Calculated properties

Within r²SCAN, C14 Be₂V is found to have a mean atomic volume of 10 Å^3/atom.